At the ωB97M-V/SMD//B3LYP-D4 level, the aqueous cleavage of the Si-Ge bond of SiH-Ge at a corner of a ten-atom cage cut from silicon and capped with H, as on a (111) face, with Si elsewhere (a cluster model of SiGe) by HF (3 further explicit waters, etchant at 1 mol/L, associative path) (remark: this method missed its lab check) shows a ΔEel(separated reactants → reactant complex) of -22.1 kJ/mol, an electronic energy change from the isolated reactants to the first TS (silicon–fluorine bond formation and hydrogen transfer) of 29.5 kJ/mol, a ΔEel (separated reactants → INT1 adduct) of 23.2 kJ/mol, an electronic energy of IM2 (bond cleaved, new group attached to the centre) with respect to the isolated reactants of 41.0 kJ/mol, an electronic energy of TS3 (H transfer) relative to the separated reactants of 51.7 kJ/mol and a product complex (PC) electronic energy relative to infinitely separated reactants of -46.1 kJ/mol.
At the ωB97M-V/SMD//B3LYP-D4 level, the aqueous oxidation of the Si-As bond of SiF3-AsH2 (a cluster model of arsenic-doped silicon) by HO2⁻ (explicit solvation by 3 extra waters, 1 molar etchant, oxidation in more than one elementary step) (remark: this method missed its lab check) shows a ΔEel(separated reactants → reactant complex) of -22.3 kJ/mol, a ΔEel(separated reactants → intermediate adduct) of -116.0 kJ/mol, a ΔEel of the second saddle point vs. separated reactants, As-O forms, Si-As breaks, O-O breaks and H transfer of -60.6 kJ/mol and a product complex (PC) electronic energy relative to infinitely separated reactants of -523.9 kJ/mol.
According to HSE, a F-on-N substitution neighboring a Sn-on-Ga substitution in gallium nitride (minimum-energy configuration at every charge state) (remark: not checked against measurements) has a lowest eigenvalue of the elastic dipole tensor in charge state +1, with the Fermi level at the VBM (positive for lattice expansion) of 11.5 eV, an intermediate principal component of the defect elastic dipole in charge state +1, Fermi energy at the valence-band maximum, positive for a defect that expands the host of 13.4 eV and a highest elastic dipole principal value for the defect with charge +1, Fermi level at the top of the valence band (expansion positive) of 16.7 eV.
At the r²SCAN level, an O atom (bonded to 2 In and 1 Ga at 1.86 to 2.20 Å) in amorphous InGaO_x (In/Ga = 1/1) (pristine, quenched model 7) (remark: such values missed their lab check; a learned potential made the glass) shows a ¹⁷O QCC (C_Q) of 5.39 MHz and an EFG tensor asymmetry of 0.79.
At the PBEsol ΔSCF on HSE06 geometries level, an O atom (bonded to 2 Si at 1.62 Å with an angle of 148°; 3.3 Å from the defect's centre; 2.5 Å into the amorphous SiO2 from the Si0.75Ge0.25/SiO2 interface at the channel's upper face) at a Si dangling bond (backed by one Ge, one O and one Si) with added NH2 (charge 0; 0.3 Å into the amorphous SiO2 from the Si0.75Ge0.25/SiO2 interface at the channel's upper face) in a stack of HfO₂/SiO₂ dielectric stack on the (001) surface of Si₀.₇₅Ge₀.₂₅ constrained in plane to the Si lattice constant (remark: atoms' shifts narrowly missed their lab check; one small model of the interface; the alloy is an ordered stand-in) shows an O 1s binding energy shift with respect to the average peak position within the amorphous SiO₂ on top of the channel without the defect of 0.11 eV, an initial-state effect on the O 1s core-level shift relative to the mean O 1s line of pristine amorphous SiO₂ on the channel's upper face of 0.14 eV and a screening contribution to the O 1s CLS vs. the mean line in defect-free amorphous SiO₂ on the upper face of the channel of -0.03 eV.
According to LAK on r2SCAN geometries, a Ga atom (bonded to 4 O; 3.22 Å from the defect) at an O vacancy (charge 0; the missing O was bonded to 3 Ga; nearest metals Ga at 1.3 Å, Ga at 1.4 Å, Ga at 3.0 Å, Ga at 3.2 Å and Ga at 3.5 Å) in amorphous GaZnO_x (Ga/Zn = 5/1) (remark: such values missed their lab check; a learned potential made the glass; includes a lasting rearrangement of the glass) has a C_Q (e²qQ/h) of ⁷¹Ga of 13.0 MHz.
According to r²SCAN, an added hydrogen atom in amorphous W₄N (single cell, lowest-energy site, W neighbors at 1.89, 1.90 and 1.94 Å) (remark: a learned potential made the glass) has a partial charge on hydrogen from Bader analysis of -0.48 e, an approximate partial volume of H of 2.2 Å^3 and a maximum host-atom displacement (W atom) of 0.13 Å.
According to GGA-PBEsol, zirconium disilicide [No. 63] (C49, cell axes c < a < b, shear loading in the (010)[100] system with the other stress components held at zero) has a true shear stress τ at γ = 18.5% of 15.8 GPa, a true shear stress τ at γ = 19.2% of 15.7 GPa, a true shear stress τ at γ = 20.1% of 15.4 GPa and a true shear stress τ at γ = 21% of 14.8 GPa.